First-principles data

## gas-phase ligand exchange Mo(CH2CHCH2)Cp(CO)2 + AlH3 → MoH(CH2CHCH2)(CO)2 + AlH2Cp
ωB97X-D3(BJ) results
reaction entropy at 298 K and 1 bar: 60.3 J/(mol K)
zero-point contribution to the reaction enthalpy: -2.3 kJ/mol

## a-InGaZnO4 obtained at a quenching rate of 270 K ps⁻¹, In atom (bonded to 4 O; 3.51 Å from the defect) at an O vacancy holding one H (charge +1; as H on metal; the missing O was bonded to 2 In, 1 Ga and 1 Zn; nearest metals In at 2.0 Å, Zn at 2.2 Å, In at 2.8 Å, Ga at 3.3 Å and Ga at 3.5 Å)
r²SCAN results
remark: not checked against measurements; a learned potential made the glass; includes a lasting rearrangement of the glass; without the cell's charged background, about 0.2 eV higher per unit of positive charge; with the core hole its sign may differ
initial-state In 1s binding-energy shift (relative to its element's mean in the defect-free film): -0.09 eV
initial-state In 1s binding-energy shift (relative to the same atom without the defect): -0.15 eV

## amorphous MoO3 surface bearing 4.1 OH groups per square nanometer, a model of the native oxide on Mo metal, reaction Ru(tmm)(CO)3 → Ru(tmm)(CO)2* + CO (Ru(tmm)(CO)3 = tricarbonyl(trimethylenemethane)ruthenium) at a full inhibitor layer of 3-hexyne (bound by hexyne + H* → C6H11*; 2.7 per nm²), in-plane cell area 1.46 nm²
HSE06-D3(BJ)//r2SCAN+rVV10 results
remark: not checked against measurements; one patch of a glass that a learned potential made
reaction energy (from the separated reactants to the adsorbed products): 1.29 eV
reaction energy (from the separated reactants to the separated products): 1.34 eV

## amorphous SiO2 with 4.1 OH per nm², reaction PhSH → SPh* + H* (by S-H scission, opening one of the surface's Si-O bonds; PhSH = benzenethiol), 1.45 nm² cell
r2SCAN+rVV10 results
remark: not checked against measurements; one patch of a glass that a learned potential made; the slab has a lower form
reaction energy (from the separated reactants to the adsorbed products): 0.10 eV